Computed values

With MACE-MPA-0 (machine-learned potential), we obtain for Pb2Si5Ge3O18 (Pm) a formation energy of -2.31 eV/atom.
Calculations on a germanium dopant on an aluminum site (site 2 of 2) in Al2GaSc2N5 (R3m) (1 of 8 replaced) with HSE yield a calculated widest gap near the Fermi level of 2.171 eV and a calculated gap between filled and empty levels of 0.000 eV.
With PBEsol+D3(BJ), we obtain for a neutral vacancy on the tin sublattice in SnGa6Ag (P4/mmm) (32-atom cell, chemical potentials of the pure elements) (remark: doubtful: it includes the strain energy of another functional's geometry) a formation energy of 1.41 eV.
Calculations on Pt7Rh3 (C2/m) with PET-MAD-S 1.6 (machine-learned potential) yield a formation energy of -0.05 eV/atom.
Calculations on a silver dopant on an indium site in In2PtSc (Cmcm) (1 of 16 replaced) with r²SCAN yield a lattice constant a of 3.735 Å, a lattice constant b of 10.37 Å, a lattice constant c of 8.455 Å, a mean distance from the doped site to its 12 nearest neighbours of 3.096 Å and a change in volume per atom of -0.803 %.
Calculations on a neutral aluminum antisite on the gallium site (site 1 of 2) in Al5Ga2InP8 (Pm) (32-atom supercell) with HSE yield a calculated widest gap near the Fermi level of 2.307 eV and a calculated gap between filled and empty levels of 2.307 eV.
Calculations on Y2SiSe (I41/amd) with HISS yield a density of states within about 0.2 eV of the Fermi level of 0.082 states/eV per atom.
Calculations on ZrTi3Pd12 (P-3m1) with r2SCAN+SOC yield a formation energy of -0.70 eV/atom.
Experiment gives bulk AlAu (phase not stated) a band gap of 0 eV (metallic, no gap). Calculations on the (101) surface of AlAu (P4/nmm) (8.8 Å slab) with HSE yield a calculated band gap of 0.00 eV.
Calculations on the (001) surface of MoPt6Ni5 (Immm) (5.7 Å film) with GGA-PBEsol yield a work function of 5.32 eV.
Calculations on Sn2Ag4SrBaS4Se4 (P2) with SCAN+rVV10 yield an electron effective mass of 0.25 m_e.
Calculations on a neutral vacancy on the selenium sublattice in Mn2Ca2O2SSe (P1) (32-atom supercell) with HSE yield a calculated widest gap near the Fermi level of 2.338 eV, a calculated gap between filled and empty levels of 2.338 eV, a net spin moment of the cell of 0.000 μB and a largest spin moment on one atom of 4.153 μB.
With r²SCAN, we obtain for a manganese dopant on a tantalum site in A15 AuTa3 (1 of 24 replaced) a density of states within about 0.4 eV of the Fermi level of 0.973 states/eV per atom, a spin polarisation near the Fermi level of -1.44 %, a net spin moment of the cell of 5.271 μB and a largest spin moment on one atom of 3.671 μB.
Calculations on the (010) surface of Ni6Ir2Mn (P-1) (8.5 Å slab) with GGA-PBEsol (remark: not the ground state; doubtful: the cell isn't fully relaxed) yield a density of states within about 0.2 eV of the Fermi level of 1.651 states/eV per atom, a spin polarisation near the Fermi level of 19.18 % and a largest spin moment on one atom of 2.707 μB.
Calculations on CaPt4Si2 (P42/mnm) with r²SCAN yield a density of states within about 0.4 eV of the Fermi level of 0.401 states/eV per atom.
With GGA-PBEsol, we obtain for a tin dopant on an iodine site (site 1 of 2) in AuRbI4O12 (C2) (1 of 8 replaced) a lattice constant a of 13.12 Å, a lattice constant b of 5.858 Å, a lattice constant c of 7.764 Å, a mean distance from the doped site to its 3 nearest neighbours of 2.025 Å and a change in volume per atom of -2.178 %.
Calculations on a neutral B interstitial in RaB2SnO6 (R-3) (40-atom cell) with PBEsol0 yield a calculated widest gap near the Fermi level of 3.577 eV, a net spin moment of the cell of 1 μB and a largest spin moment on one atom of 0.546 μB.
With PBEsol+U, we obtain for a copper dopant on a magnesium site in normal spinel Al2MgO4 (Cu doping level: 25%) a net spin moment of the cell of 0.999 μB and a largest spin moment on one atom of 0.724 μB.
Calculations on the (010) surface of Sn2RuLa5 (Pbam) (6.2 Å slab) with GGA-PBEsol yield a calculated band gap of 0.00 eV.
Calculations on a sheet of Bi2Sb2S3Se3 with GGA-PBEsol (remark: doubtful) yield an electron affinity of 4.66 eV.
Calculations on a neutral selenium antisite on the platinum site (6-fold site) in AgPt2Se3 (P-3m1) (36-atom supercell) with SOGGA11-X yield a calculated widest gap near the Fermi level of 1.634 eV and a calculated gap between filled and empty levels of 1.634 eV.
With GGA-PBEsol, we obtain for the (010) surface of MoW5Ta6 (Immm) (20.4 Å slab) a density of states within about 0.2 eV of the Fermi level of 0.753 states/eV per atom.
Calculations on the (11-20) surface of wurtsalt ZrZnN2 (9.8 Å slab) with HSE yield a mean distance to the nearest neighbour of 1.974 Å, a distance between the film's outermost nuclei of 8.481 Å and a shortest distance between two atoms of 1.847 Å.
With BEEF-vdW, we obtain for InCu2 (Cmcm) a calculated band gap of 0.00 eV.